Calculated properties

A Hᵢ center in Zr₃TiO₈ (No. 121) was studied in DD-RSH-CAM, where its donor level (0/1+) below E_c equals 1.62 eV and its acceptor level (1-/0) below E_c equals 1.11 eV. Within r2SCAN with spin–orbit coupling, La2BiO5 (P21/c) (remark: The undoped crystal's own electrons and holes change the coefficient by 10 μV/K or more up to 10²⁰ per cm³ at 300 K, up to 10²⁰ at 600 K and up to 10²¹ at 900 K, and the second set's often at heavier doping and lower temperature too. Those values, of which some even have their sign reversed, hang on the gap, and on giving electrons and holes the same relaxation time. r2SCAN usually makes a gap too narrow. HSE06 gives these bands a gap of 0.11 eV) is found to have a Seebeck coefficient S of the undoped material at 300 K of -9 uV/K and a Seebeck coefficient S of the undoped material at 600 K of -5 uV/K. Within r2SCAN, Heusler Rh₂NiSn is found to have an ω_p of 1.69 eV, an rms band velocity at the Fermi level of 1.83 ×10⁵ m/s and an interconnect figure of merit ρλ of 38.1 ×10⁻¹⁶ Ω m². Within r2SCAN with HSE06 band edges, an Al_In center in Rh2O3(II)-type In₂O₃ (at the allowed chemical potentials that minimize its formation energy) (remark: further charges may be stable) is found to have a ΔE_f(q = 0) with the Fermi energy at the VBM of 1.10 eV.